## 4H-SiC, Al at the C position, 4H phase, q = -1, C lattice site with 4 C–Si distances of 1.89 Å
r2SCAN results
remark: such values missed their lab check; metastable, as the same atoms form a lower defect; the frozen core may make Si's shifts 10 to 20% too large
initial-state Si 2p core-level binding energy shift relative to the pristine crystal, averaged over 3 atoms at 2.2 Å from the defect center (lower value of 2 inequivalent site types at that distance): -1.49 eV
initial-state Si 2p core-level binding energy shift relative to the pristine crystal for an atom 2.2 Å from the defect center (higher value of 2 inequivalent site types at that distance): -1.38 eV
initial-state Si 2p core-level shift ΔE_B with respect to the perfect crystal for the atom at 3.1 Å from the defect centre: -0.19 eV
average change in silicon 2p binding energy from its perfect-crystal value for 2 atoms 4.8 Å from the defect center (initial-state approximation): -0.43 eV